Calculated properties

Within rev-vdW-DF2//r2SCAN+rVV10, a full inhibitor layer of chlorotrimethylsilane (bound by SiMe3Cl + H* → SiC3H9* + HCl) on amorphous Si3N4 with 4.3 NH2 and 4.3 NH per nm² (1.16 nm² cell, 2.6 molecules per nm²) (remark: r2SCAN+rVV10 missed its lab check on layers' densities and losses; one patch of a glass that a learned potential made; the full layer is unfavourable at 200 °C and 100 Pa; the slab has a lower form; this layer may not form) is found to have a mean reaction energy per molecule of 0.32 eV and a reaction energy of putting back the most weakly held molecule of 0.63 eV.
Within r2SCAN-D4//ωB97X-D3(BJ), the dissociative (e,2e) reaction of gas-phase GeH(NH2)2 leading to neutral Ge(NH2)2 and the H⁺ ion (remark: not checked against measurements) is found to have a thermochemical threshold energy at 0 K of 14.91 eV.